Simulation summary

When ScNi₂Pt₉CuZn₃ (Pmmm) is calculated with DFT-r2SCAN, the density is 15.83 g/cm³, the energy above competing phases is 39 meV/atom, the cohesive energy is 5.09 eV/atom and the states at Fermi level is 0.48 per eV per atom.
We ran DFT-r2SCAN on the (331) surface of Na₂O (Fm-3m) and found that its surface energy is 0.59 J/m².
When 1T-HfS2 (P-3m1) is calculated with r2SCAN+D4, the formation energy is -1.81 eV per atom.
We ran DFT-r2SCAN on NbAs (Pmmn) and found that its density is 7.99 g/cm³, its energy above competing phases is 40 meV/atom, its cohesive energy is 5.40 eV/atom and its states at Fermi level is 0.31 per eV per atom. Measurements on NbAs (tetragonal, I41md) find a density of 7.93 g/cm³.
We ran the study of adsorption in HSE06+D4 (starting from r2SCAN's structures) on the (100) surface of GaAlO₃ (P2₁/m) (slab: large) and found that its adsorption energy of F by HSE06+D4 is 2.84 eV.
We ran DFT-r2SCAN on MnCoSi₂ (P2₁) and found that its largest atomic moment is 1.79 μB, its magnetisation is 0.54 T, its size of the spin polarisation at Fermi level is 68 % and its lead of parallel spins over the best other order is 17 meV per magnetic atom.
When Gd2YO3ClF2 (P4/nmm) is calculated with r2SCAN+rVV10, the formation energy is -3.95 eV per atom.
When HfGaGe (Cmcm) is calculated with DFT-r2SCAN, the density is 10.08 g/cm³, the energy above competing phases is 19 meV/atom, the cohesive energy is 4.88 eV/atom and the states at Fermi level is 0.36 per eV per atom.
When the (0001) surface of Sr2Ca5Cd2Se3S6 (P-3m1) is calculated with r2SCAN+rVV10, the surface energy is 0.72 J/m².
When MgGa₂N₂ (P6₃/mmc) is calculated with DFT-r2SCAN, the formation energy is -0.66 eV per atom.
When Ti12O23 (C2/m) is calculated with DFT-r2SCAN (remark: the magnetic order is undecided), the largest atomic moment is 0.30 μB, the magnetisation is 0.04 T, the size of the spin polarisation at Fermi level is 38 % and the lead of parallel spins over the best other order is -1 meV per magnetic atom.
When NaSrSiTe₃ (C2/m) is calculated with DFT-r2SCAN, the density is 4.10 g/cm³, the energy above competing phases is 15 meV/atom and the cohesive energy is 3.43 eV/atom.